Simulation summary

r2SCAN+rVV10 gives the etch step (*N)2(*NH)GeF + HF(g) + H2O(g) → (*N)2GeF2···*NH2 + H2O(g) (HF adding across the Ge-N back bond (to *NH), with H2O as the proton's relay; Ge in place of the reacting Si atom) on β-Si3N4(0001) with surface group densities of 6.0 nm⁻² for NH2 and 6.0 nm⁻² for NH (cell area 1.50 nm²) (remark: charges from the smooth valence density) a Bader charge on the reacting Ge in the TS of 2.27 e, a Bader charge on the reacting N in the TS of -1.68 e, a Bader charge on the reacting F in the TS of -0.82 e and a Bader charge on the reacting O in the TS of -1.31 e.